First-principles data

We ran r2SCAN meta-GGA on Bi2CrCuO6 (C2/m) and found that its DOS near E_F (about ±0.4 eV) is 0.257 states/eV per atom, its spin polarisation in the vicinity of the Fermi level is 96.16 % and its maximum site-projected spin moment is 1.990 μ_B. When Cl4FeLi (Cmmm) is calculated with GGA-PBEsol (remark: doubtful: it relaxed to a cell whose proportions differ from the given one's by over 8%), the enthalpy of formation is -1.10 eV per atom.